DFT results

When a (010)-oriented YNbIr2Sb2 surface (space group Pmn21) (d_slab = 9.0 Å) is calculated with rVV10 (remark: doubtful: the gap is so narrow that the bands may be crossed or inverted), the calculated band gap is 0.04 eV. When a (110)-oriented Fe2CoPtNi2 surface (space group P4mm) (d_slab = 7.3 Å) is calculated with DFT-HSE06, the calculated band gap is 0.00 eV.